Calculated properties

At the DD-r²SCAN + one-dimensional multiphonon theory with HSE06 coupling level, Au in an interstitial position in alpha-quartz SiO2 (P3_221) (overall spin moment 1 μB when the defect charge is 0, 0 μB when it is -1, metastable arrangement when it is -1) (remark: one charge is never the lowest (negative U); such values missed their lab check badly, and real capture can be far faster) shows a direct non-radiative multiphonon capture cross-section for electrons at 300 K, defect initially in charge state 0 of 3.1e-21 cm².
At the rev-vdW-DF2//r²SCAN+rVV10 level, the reaction [C2H3O2]* + Hf(NEtMe)4 → NEtMe* + [C2H3O2]Hf(NEtMe)3* (Hf(NEtMe)4 = tetrakis(ethylmethylamido)hafnium) at a full inhibitor layer of acetic acid (bound by AcOH + OH* → C2H3O2* + H2O; 6.7 per nm²), less one molecule per cell, on amorphous HfO2 surface bearing 6.7 OH groups per nm² (A = 1.19 nm² per cell) (remark: not checked against measurements; an unconfirmed saddle; crowded by its periodic images; one patch of a glass that a learned potential made) shows an activation barrier relative to the adsorbed state of 1.93 eV.
According to r²SCAN+rVV10, rutile TiO2 with 1 W for Ti and 2 N for O in 8 formula units (lowest arrangement found, stress-free, space group Cm) (remark: not checked against measurements) has a computed E_gap of 2.08 eV.
According to RPBE//PBE0-D3(BJ), the gas-phase reaction SiH3OH → SiH2O + H2 (remark: not checked against measurements) has a molar enthalpy of reaction at 298 K of 153.9 kJ/mol.
According to GGA-PBEsol, the band of the antisymmetric deformation of NH3 bonded to Al (mixed with the scissor of NH2 bonded to Al; 7 modes per cell) on (0001) surface of AlN with three quarters of the outermost aluminum atoms bonded to NH2 and the remainder to NH3 (in-plane cell area of 1.0 nm²) (remark: not checked against measurements; the slab has an unscreened polarization field; rough, from few k-points) has an IR intensity per cell summed over both in-plane directions of 27 km/mol.
At the r²SCAN+rVV10 level, an adatom of Sn on free-standing monolayer 2H-MoTe2 (remark: not checked against measurements) shows a ΔHf for q = 0 with α-Sn as the reservoir of 2.26 eV.
According to r²SCAN+rVV10, antipolar o-HfO2 (Pbca) with 3.12% Ba cation substitution compensated by 1.56% vacancies on the O sublattice (film constrained in plane to the (111) net of the polar phase, biaxially strained by +2%, own lowest-energy orientation, alloy modeled by one Hf31BaO63 SQS) (remark: not checked against measurements) has a shortest edge length of the pseudo-cubic unit cell of 5.059 Å, a bpc (apc ≤ bpc ≤ cpc) of 5.116 Å and a longest pseudocubic lattice parameter of 5.291 Å.
According to r2SCAN meta-GGA, polar orthorhombic (Pca21) Hf0.5Zr0.5O2 with Ga on 6.25% of the cation sites and compensating vacancies on 1.56% of the O sites ((111) film at +1% biaxial strain, one quasi-random Hf15Zr15Ga2O63 cell) (remark: not checked against measurements) has a lattice constant a of 5.290 Å, a unit-cell parameter b of 5.052 Å and a c lattice parameter of 5.084 Å.
According to ωB97M-V/SMD//B3LYP-D4, the third transition state in the aqueous cleavage of the Si-N bond of SiF3-NH2 (a cluster model of silicon nitride) by F⁻ (3 further explicit waters, etchant at 1 mol/L, associative path; at this point: 2 H transfers) has a bond order (Wiberg) of the Si–N linkage to the departing fragment of 0.58, an IAO-derived charge of the silicon center of 1.96 e and an intrinsic atomic orbital (IAO) charge of the departing nitrogen of -0.93 e.
At the r²SCAN+rVV10//rev-vdW-DF2 level, CH3N(CH3)CH2CHN(CH2)CH3 surface species on a NiSi2(111) slab with silicon termination (remark: the same calculation in rev-vdW-DF2 missed its lab check) shows an energy of formation from CH4(g), NH3(g) and H2(g) of 5.88 eV.
According to detailed balance with unit sticking on r²SCAN+rVV10//rev-vdW-DF2, Al(N(CH3)2)2(EtCp) adsorbed on Al/Ir-terminated IrAl(110) (remark: the same calculation in rev-vdW-DF2 missed its lab check on binding energies) has a log10 of the rate constant for desorption in s⁻¹ at 200 °C of -22.6, a log10 of the rate constant for desorption in s⁻¹ at 300 °C of -14.8 and a log10 of the rate constant for desorption in s⁻¹ at 400 °C of -9.5.
According to r2SCAN meta-GGA, 9R Li (R-3m) (remark: not checked against measurements) has a Li-s fraction of the projected DOS at the Fermi energy of 70 % and a Li p-orbital share of the PDOS at EF of 30 %.
According to transition-state theory with Eckart tunneling on PW6B95-D3(BJ)//ωB97X-D3(BJ), the gas-phase oxidative addition of HCl to Ir(CH2CHCH2)(CO)3 to form IrH(CH2CHCH2)Cl(CO)3 (remark: the same calculation in ωB97M-V missed its lab check on rates; may be far slower at low pressure) has a base-10 logarithm of the limiting high-pressure rate constant k∞ in cm³ molecule⁻¹ s⁻¹ at 100 °C of -26.9, a base-10 logarithm of the limiting high-pressure rate constant k∞ in cm³ molecule⁻¹ s⁻¹ at 200 °C of -23.9, a base-10 logarithm of the limiting high-pressure rate constant k∞ in cm³ molecule⁻¹ s⁻¹ at 300 °C of -21.9 and a base-10 logarithm of the limiting high-pressure rate constant k∞ in cm³ molecule⁻¹ s⁻¹ at 400 °C of -20.5.
At the r2SCAN meta-GGA level, cleavage through a sheet of Li on Al sites in the (111) plane of Al (Fm-3m) (3.63 Li per nm² or 1 per 4 primitive cells of the plane, neutral cell, cut between atomic planes 2.30 Å apart) shows a decohesion stress at 0.25 Å opening without atomic relaxation of 10.0 GPa, a decohesion stress at 0.45 Å opening without atomic relaxation of 12.5 GPa, a decohesion stress at 0.49 Å opening without atomic relaxation of 12.6 GPa, a decohesion stress at 0.65 Å opening without atomic relaxation of 12.0 GPa, a decohesion stress at 0.9 Å opening without atomic relaxation of 9.84 GPa and a decohesion stress at 1.4 Å opening without atomic relaxation of 5.60 GPa.
At the LAK + Boltzmann transport with a constant relaxation time level, intermetallic KIn4 (I4/mmm) (r2SCAN lattice parameters and atomic positions) (remark: the same calculation in r2SCAN missed its lab check on Hall coefficients for a constant mean free path; the mean Hall coefficient's sign depends on the scattering that is assumed; so anisotropic that a polycrystal's value can lie far from the mean) shows a weak-field ordinary Hall coefficient at 295 K with the magnetic field along the a axis of -2.13 ×10⁻¹⁰ m³/C, a normal Hall coefficient at 295 K in a weak magnetic field parallel to c (negative for n-type conduction) of 1.96 ×10⁻¹⁰ m³/C and an ordinary ⟨RH⟩ (295 K, B → 0, orientation average) of -0.769 ×10⁻¹⁰ m³/C.
According to DD-r²SCAN, N on O's site next to a vacancy of O in InGaZnO4 (P2/m) (with its cations ordered, on the O site with 2 Ga + 2 Zn neighbours at a mean 1.99 Å and the O site with 2 Ga + 2 Zn neighbours at a mean 2.03 Å, net spin 1 μB at charge 0 and 0 μB at charge -1) (remark: one charge is never the lowest (negative U); such barriers missed their lab check, and real ones can be far lower) has a height of the crossing point above the initial-state minimum in the configuration coordinate diagram, electron capture at q = 0 of 0.06 eV, a Marcus barrier height for electron trapping at the defect with charge 0 of 0.06 eV and a Marcus barrier for valence-band hole capture by the -1 charge state of 1.29 eV.